First-principles data

DD-PBE0 on HSE06 geometries predicts that interstitial H in diamond cubic Si (Fd-3m) (charge 0, spin 1/2, about D3d symmetry, nucleus: Si with 1 H at 1.62 Å and 3 Si at 2.32 Å, with the most spin, mean of 2 alike) (remark: this charge is never the stable one; probably depends on the cell's size) has a N↑ − N↓ in the atom's Voronoi cell of 0.141 electrons.